Calculated properties

When an inhibitor layer of benzotriazole (bound by benzotriazole + OH* → C6H4N3* + H2O) on SiOCH, modeled as methylated amorphous SiO2 with 2.8 Si-CH3 and 1.4 OH per nm² (1.45 nm² cell) is calculated with rev-vdW-DF2//r²SCAN+rVV10 (remark: r2SCAN+rVV10 missed its lab check on layers' densities and losses; another form might fill its gaps; one patch of a glass that a learned potential made; the full layer is unfavourable at 200 °C and 100 Pa; the slab may have a lower form; this layer may not form), the stepwise reaction energy per added molecule for a coverage increase from 0 to 0.7 molecules/nm² is 0.31 eV and the stepwise reaction energy per added molecule for a coverage increase from 0.7 to 1.4 molecules/nm² is 1.55 eV.
We ran LAK on r²SCAN geometries on an O atom (neighbours Zn at 2.02 Å (which has 5 O), Zn at 2.06 Å (5 O), In at 2.11 Å (4 O), In at 2.16 Å (6 O); 2.62 Å from the defect) at interstitial H (charge 0; as H on metal; nearest metals Zn at 1.9 Å, In at 2.0 Å, Ga at 2.6 Å, In at 2.9 Å and Zn at 3.0 Å) in amorphous 3:1:2 indium-gallium-zinc oxide (remark: a learned potential made the glass; the structure isn't a minimum in HSE06; this form is never the stable one in HSE06) and found that its isotropic hyperfine interaction constant of the ¹⁷O nucleus is -22.4 MHz, its smallest-magnitude ¹⁷O A-tensor principal component is -1.6 MHz, its principal value of A(¹⁷O) with the second-largest magnitude is -2.1 MHz and its principal ¹⁷O hyperfine coupling constant of largest magnitude is -63.3 MHz.
We ran DFT (r2SCAN) on H_i in a-InGaZnO4 (charge +1, as a hydroxyl whose O is bonded to Ga at 1.90 Å, In at 2.29 Å, with the next O 1.74 Å from H) (remark: a learned potential made the glass; this method's wavenumbers just missed their lab check) and found that its harmonic vibrational frequency of the O-H stretch is 3320 1/cm, its r(O–H) is 0.985 Å and its net atomic charge of H from Bader analysis is 0.61 e.
We ran r²SCAN-D4/SMD//B3LYP-D4 on NH4⁺-assisted cleavage by F⁻ of the Si–O bond in a Si(OSiH3)(OH)2-OSiH3 cluster representing SiO2 in water (3 further explicit waters, etchant at 1 mol/L, its parts already together, associative path) (remark: this method missed its lab check) and found that its Gibbs free energy barrier at 25 °C (largest rise from the reactants or any preceding minimum) is 57.6 kJ mol⁻¹ and its log₁₀(k_TST/s⁻¹) per bond (25 °C, [preassociated etchant] = 1 M) is 2.7.